DFT results

crystal; space group; case; method; remark; result
transfer of one oxygen atom from adsorbed MoOCl2 to the Mo/N-terminated β-Mo2N(001) surface to leave adsorbed MoCl2; -; -; rev-vdW-DF2; -; "d(Mo–O) at the transition state for the bond being cleaved 3.54 Å; magnitude of the TS imaginary frequency with the slab atoms held fixed 95 cm^-1; net charge on the adsorbate at the saddle point (Bader partitioning) -1.42 e; zero-point vibrational energy correction to the forward reaction barrier -0.02 eV"
polar orthorhombic (Pca21) HfO2 with Ce on 6.25% of the cation sites, with the dopants filling adjacent cation planes in turn, normal to the polar phase's b axis; -; stress-free, Hf30Ce2O64 cell, uniform polarization reversal through the tetragonal structure; LDA; "the same calculation in r2SCAN+rVV10 missed its lab check; real films switch at far lower fields"; "intrinsic Ec from the steepest slope of the path (forward) 17.0 MV/cm; intrinsic coercive field from the maximum slope of the switching path, backward 17.0 MV/cm"
an isolated pair of neutral Ge and Kr atoms; -; lowest electronic state found, relative to the separate atoms; scalar-relativistic PBE0; not checked against measurements; "interaction energy at a separation of 2 Å 2.852 eV; interaction energy at a separation of 2.2 Å 1.230 eV; interaction energy at a separation of 2.4 Å 0.467 eV; interaction energy at a separation of 2.6 Å 0.124 eV; interaction energy at a separation of 2.8 Å -0.015 eV"
polar orthorhombic (Pca21) ZrO2 with Mg on 3.12% of the cation sites and compensating vacancies on 1.56% of the O sites; -; (001) film at -3% biaxial strain, one quasi-random Zr31MgO63 cell, single domain, axis 1 the long one and 3 along the polarization as counted from fluorite; r²SCAN; "not checked against measurements; functionals disagree widely"; piezoelectric modulus e33 -0.05 C/m2
α-aluminium trifluoride; R-3c, rhombohedral; point defect Ti_i; HSE06; "a lower state may be missing; this method missed its lab check"; minimum stable charge state -2 e
the reaction SiH3N(CH3)2* → SiH2N(CH3)2* + H* on Ni-terminated δ-Ni2Si(100) (axes b < a < c) precovered with 1.3 iPr-amd per nm²; -; 1.57 nm² cell, iPr-amd: N,N'-diisopropylacetamidinate; harmonic transition-state theory on rev-vdW-DF2; "this method missed its lab check on clean surfaces' barriers; the surface itself rearranges; the layer rearranges into a higher form than its reference, and a lower one may exist; may be too fast, as any rise to the separated fragments isn't counted"; "log10(kf/s⁻¹) at 200 °C 10.0; log10(kf/s⁻¹) at 300 °C 10.4; log10(kf/s⁻¹) at 400 °C 10.6"
gas-phase ion-pair formation e⁻ + SiF4(NMe3) → SiF4⁻ + NMe3⁺ + e⁻; -; -; r2SCAN-D4//ωB97X-D3(BJ); not checked against measurements; reaction threshold energy from thermochemistry at 0 K 8.21 eV
the aqueous reaction S(O)2(OH)(OOH) + GeH2(GeH3)2 → H2SO4 + GeH(OH)(GeH3)2; -; undissociated molecules at 1 mol/L in pure water, no explicit solvent; DLPNO-CCSD(T)/CBS//B3LYP-D4 plus ωB97M-V/SMD solvation; checked against only a few measurements; ΔrG(25 °C) -380.6 kJ/mol
one Br atom on free-standing monolayer h-BN with a divacancy; -; -; transition-state theory on RPBE-D3(0) on r2SCAN+rVV10 geometries; "not checked against measurements; bonds of the sheet break open; only between two bound sites, not for getting free; leaving the opening costs more; rough, by a factor of ten or more; no tunnelling"; "log10 of the rate constant in s⁻¹ for crossing the barrier through the sheet from the landing site at 25 °C -3.2; log10 of the rate constant in s⁻¹ for crossing the barrier through the sheet from the landing site at 400 °C 5.4"
CH3CCH2 + H⁻ channel of DEA to gaseous C3H6; -; parent molecule: propene; PBE0-D3(BJ)//ωB97X-D3(BJ); not checked against measurements; reaction threshold energy from thermochemistry at 0 K 3.80 eV
Si3H8 on the mixed cobalt/silicon-terminated CoSi (100) surface; -; -; detailed balance with unit sticking on r2SCAN+rVV10//rev-vdW-DF2; "the same calculation in rev-vdW-DF2 missed its lab check on binding energies; an adsorbate has partly split; some starts fell apart, so it may be short-lived; the slab's lower magnetic state isn't used"; "common logarithm of the desorption rate coefficient k_des in s⁻¹ at 200 °C -23.2; common logarithm of the desorption rate coefficient k_des in s⁻¹ at 300 °C -15.8; common logarithm of the desorption rate coefficient k_des in s⁻¹ at 400 °C -10.7"
incorporated water (one molecule, as H2O or two hydroxyls) in amorphous In-Ga-Zn-O with [In]:[Ga]:[Zn] = 3:2:1; -; at a site beside a void where it rests at charge 0 as two hydroxyls, with O bonded to Ga at 1.96 Å, In at 2.11 Å, and O bonded to Ga at 2.01 Å, Zn at 2.15 Å, In at 2.28 Å; DD-PBE0; "a learned potential made the glass; not checked against measurements, and a related check on crystals missed; one site in one model"; energy difference ΔE (two hydroxyls minus intact molecule) -0.83 eV